Crystal, Case, Theory, Remark, Result
reaction Ir(CH2CHCHCH2)(Cp)* → Ir(cyclo[CCHCHCHCH])(CH2CHCHCH2)* + H* on Ir(111) precovered with 7.4 O per nm², 1.61 nm² cell, harmonic transition-state theory on optB88-vdW//rev-vdW-DF2, "the same calculation in rev-vdW-DF2 missed its lab check on clean surfaces' barriers; any barrier to entering the layer is left out; may be too fast, as any rise to the separated fragments isn't counted", log10 of the unblocked reaction probability per gas-surface encounter at 300 °C (no blocking by the layer) 0.0
CH3CH2OH* → CH3CH2O* + H* on Ru(0001) precovered with 5.9 Cl/nm², 1.02 nm² cell, harmonic transition-state theory on rev-vdW-DF2, this method missed its lab check on clean surfaces' barriers; any barrier to entering the layer is left out, log10 of the unblocked reaction probability per gas-surface encounter at 300 °C (no blocking by the layer) -2.2
MoOCl3* → MoCl3* + O* on Mo(110) precovered with 14.3 Al/nm², 1.12 nm² cell, harmonic transition-state theory on optB88-vdW//rev-vdW-DF2, "the same calculation in rev-vdW-DF2 missed its lab check on clean surfaces' barriers; may be too fast, as any rise to the separated fragments isn't counted; further bonds break past the saddle", log10 of the reaction probability per gas-surface collision at 300 °C 0.0
reaction Rh(cod)(Cp)* → Rh(cod)* + (Cp)* on Rh(111) precovered with 7.6 O per nm², "1.57 nm² cell, cod: 1,5-cyclooctadiene", harmonic transition-state theory on optB88-vdW//rev-vdW-DF2, "the same calculation in rev-vdW-DF2 missed its lab check on clean surfaces' barriers; the layer has a lower arrangement that the search missed; the search may have missed a lower arrangement of the layer; the path may rise further; any barrier to entering the layer is left out; only an estimate, as no saddle converged; may be too fast, as any rise to the separated fragments isn't counted", log10 of the unblocked reaction probability per gas-surface encounter at 300 °C (no blocking by the layer) 0.0